Computed values

Q: What does r2SCAN+rVV10 give for the etch step (*Ge)3Ge(OCH3) + HCl(g) → (*Ge)2GeCl(OCH3) + *GeH (HCl breaking the Ge-Ge back bond) on Ge(111), with one H on each top Ge atom (1.25 nm² cell) (remark: this method missed its lab check on barriers)?
A: The Ea from the adsorbed state is 1.91 eV, the TS energy relative to separated reactants is 1.46 eV and the backward reaction barrier is 1.31 eV.

Task: estimate the HSE06-D3(BJ)//r2SCAN+rVV10 with a ωB97M-V cluster correction result for the etch step (*O)SiF3 + H(g) → *O• + SiHF3(g) (H• breaking the last Si-O back bond, from the Si side; once the site has reacted with 1 HF) on (0001)-oriented α-quartz (SiO₂) with 9.7 × 10¹⁴ geminal surface hydroxyls per cm² (simulation cell of 1.44 nm²) (remark: r2SCAN+rVV10 missed its lab check on barriers; a lower path may exist; semilocal DFT tends to lower or remove radicals' barriers).
Answer: Ea (from the adsorbed state) 1.88 eV, barrier height relative to the separated reactants 1.89 eV, reverse barrier from the adsorbed products 0.18 eV and ΔE_overall (maximum of later-state minus earlier-state energy, incl. desorption) 2.12 eV

Task: estimate the r2SCAN+rVV10 result for the reaction O-H* + SnCl4 → O-SnCl3* + HCl (first ligand exchange) on hydroxylated monoclinic HfO₂(1̄11), with 2.3 terminal OH and 2.3 bridging OH per nm² (in-plane supercell area of 1.31 nm²) (remark: this method missed its lab check on barriers; a lower path may exist).
Answer: activation energy Ea measured from the adsorbed state 1.22 eV, ETS relative to the separated reactants -0.95 eV, Ea,rev from an intermediate 1.40 eV and effective activation barrier E_eff (maximum height of any state above any preceding state, desorption included) 1.46 eV

Q: What does rev-vdW-DF2//r2SCAN+rVV10 give for the reaction O-H* + O-Zr(C5H5)(NMe2)2* → (O)2Zr(C5H5)(NMe2)* + HNMe2 (later ligand exchange; following O-H* + ZrCp(NMe2)3 → O-Zr(C5H5)(NMe2)2* + HNMe2; the grafted Zr is bonded to one O of the surface) on Si(100)-(2×1), with one OH and one H on each dimer, and every OH on the same side of the row (1.18 nm² cell) (remark: r2SCAN+rVV10 missed its lab check on barriers; may be largely strain)?
A: The energy barrier is 0.29 eV, the reverse barrier from the adsorbed products is 0.81 eV and the effective activation barrier E_eff (maximum height of any state above any preceding state, desorption included) is 0.56 eV.

Q: What does RPBE//r2SCAN+rVV10 give for the reaction O-H* + Ti(OiPr)4 → O-Ti(OiPr)3* + iPrOH (first ligand exchange) on wurtzite-phase ZnO(101̄0) carrying 3.0 terminal OH/nm², 3.0 bridging OH/nm² and 3.0 H₂O/nm² (A = 1.34 nm² per surface cell) (remark: r2SCAN+rVV10 missed its lab check on barriers; crowded by its periodic images)?
A: The Ea from the adsorbed state is 0.26 eV and the transition state energy with respect to the isolated reactants is 1.59 eV.

Task: estimate the rev-vdW-DF2//r2SCAN+rVV10 result for the etch step (*N)2SiF2 + HF(g) → (*N)SiF3 + *NH (HF breaking the Si-N back bond, with a neighbouring group of the surface as the proton's relay; once the site has reacted with 1 HF) on Si₃N₄ (amorphous, surface NH₂: 4.3 nm⁻², surface NH: 4.3 nm⁻²) (Si site with initial bond lengths Si-F 1.59, 1.60 Å and Si-N 1.72, 1.73 Å, breaking the 1.73 Å bond, 1.16 nm² cell) (remark: r2SCAN+rVV10 missed its lab check on barriers; its edge-sharing tetrahedra may be unusually reactive; one patch of a glass that a learned potential made; one site of one small amorphous model; the surface is metastable, as it has a lower form).
Answer: Ea (from the adsorbed state) 1.13 eV, barrier height relative to the separated reactants 0.37 eV and ΔE‡_rev 1.54 eV

Q: What does RPBE//r2SCAN+rVV10 give for the reaction SiHCl* → SiCl* + H* (decomposition of an adsorbed fragment; the group's H moves to a surface Si atom that is two bonds from its site) bridging the two atoms of one dimer (Si and Si) on otherwise clean Si0.5Ge0.5(001)-2×1, strained to the lattice of Si (−2.0%) (2.36 nm² cell) (remark: r2SCAN+rVV10 missed its lab check on barriers; one random arrangement of the alloy)?
A: The reaction barrier is 1.14 eV and the backward reaction barrier is 0.96 eV.

Q: What does rev-vdW-DF2 on r2SCAN+rVV10 geometries give for the reaction Si-O + HF → Si-F + H-O of one molecule with one Si-O bond in La₂Si₂O₇ glass (average of 2 typical bonds) (remark: barely checked against measurements; a learned potential made the glass; probably about 0.2 eV too low, to judge by coupled cluster on molecules; the search is unsure in glasses with a metal; many such bonds gave no path; the molecule may have easier ways to react; at some sites the attacked bond doesn't fully break; includes the molecule's move from another atom, where it may react more easily)?
A: The activation barrier ΔE‡ referenced to the molecule's most stable precursor state at the bond is 0.83 eV.

Q: What does r2SCAN+rVV10 give for the reaction NH2* → NH* + H* (ligand's decomposition on a metal; following NH3 → NH2* + H) on Al(111) clean surface (A = 1.10 nm² per surface cell) (remark: not checked against measurements)?
A: The reaction barrier is 1.23 eV and the backward reaction barrier is 1.55 eV.

Q: What does RPBE//r2SCAN+rVV10 give for the reaction PH3(g) → PH2* + H* (dissociative adsorption; PH2 goes to the Ga atom and H to the N atom) at two top atoms that face each other across a trough (bare Ga and bare N) on clean GaN(10-10) (1.32 nm² cell) (remark: r2SCAN+rVV10 missed its lab check on barriers)?
A: The Ea from the adsorbed state is 0.26 eV, the transition state energy with respect to the isolated reactants is -0.16 eV and the backward reaction barrier is 1.12 eV.

Task: estimate the RPBE//r2SCAN+rVV10 result for the etch step CF3I(g) → CF3 (on 1 O) + I (on 1 Al), with the surface's O-Al and O-Al formed, and O-Al parted (CF3I breaking its C-I bond) on bare surface of noncrystalline Al₂O₃ (simulation cell of 1.11 nm²) (remark: not checked against measurements; one patch of a glass that a learned potential made).
Answer: Ea (from the adsorbed state) 1.59 eV, barrier height relative to the separated reactants 1.53 eV and ΔE‡_rev 2.35 eV

Q: What does r2SCAN+rVV10 give for the reaction CH3* + H* → CH4(g) (recombinative desorption) at two top atoms that face each other across a trough (In-CH3 and N-H) on otherwise clean InN(10-10) (1.61 nm² cell) (remark: this method missed its lab check on barriers)?
A: The reaction barrier is 1.64 eV and the reverse barrier from the adsorbed products is 0.68 eV.

Task: estimate the r2SCAN+rVV10 result for the reaction O-H* + Sn(NMe2)4 → O-Sn(NMe2)3* + HNMe2 (first ligand exchange) on hydroxylated monoclinic ZrO₂(1̄11) with 2.3 singly coordinated (terminal) OH, 2.3 bridging OH and 2.3 H₂O per nm² (A = 1.33 nm² per surface cell) (remark: this method missed its lab check on barriers; a barrierless path may exist; a lower path may exist).
Answer: Ea from the adsorbed state 0.07 eV, transition state energy with respect to the isolated reactants -1.32 eV and reverse barrier from the adsorbed products 0.10 eV

Q: What does rev-vdW-DF2//r2SCAN+rVV10 give for the etch step *GaF2 + *O + HF(g) + H2O(g) → *GaF2-F + *O-H + H2O(g) (HF splitting its H-F bond over GaF2 and O, with H2O as the proton's relay) on fluorinated β-Ga2O3(010), with 2.9 terminal F and 8.7 bridging F per nm² (at a site with one Ga that starts bonded to F at 1.75, F at 1.99, O at 1.87, O at 1.87 and O at 2.05 Å, 1.37 nm² cell) (remark: not checked against measurements; a barrierless path may exist; a higher saddle may lie on the way; the surface is metastable, as it has a lower form)?
A: The Ea (from the adsorbed state) is 1.24 eV, the barrier height relative to the separated reactants is -1.14 eV and the ΔE_overall (maximum of later-state minus earlier-state energy, incl. desorption) is 1.99 eV.

Task: estimate the RPBE//r2SCAN+rVV10 result for the ligand transfer F* + BBr3 → Br* + BFBr2, which hands Br to a top Zr atom (originally bonded to 6 F) on (1̄11) surface of β-ZrF₄ (surface area of 1.80 nm² per cell) (remark: r2SCAN+rVV10 missed its lab check on barriers).
Answer: Ea from the adsorbed state 0.36 eV, TS energy relative to separated reactants 0.79 eV, reverse barrier from the adsorbed products 0.72 eV and max_(i<j) (Ej − Ei) along the reaction path, including desorption 0.79 eV

Task: estimate the ωB97M-V//r2SCAN+rVV10 result for the reaction O-H* + O-TiBr3* → (O)2TiBr2* + HBr (later ligand exchange; following O-H* + TiBr4 → O-TiBr3* + HBr; the grafted Ti is bonded to one O and one OH of the surface) on hydroxylated anatase TiO₂(001) with 4.7 terminal OH/nm² (A = 1.28 nm² per surface cell) (remark: r2SCAN+rVV10 missed its lab check on barriers).
Answer: reaction barrier 0.60 eV and reverse barrier from the adsorbed products 0.52 eV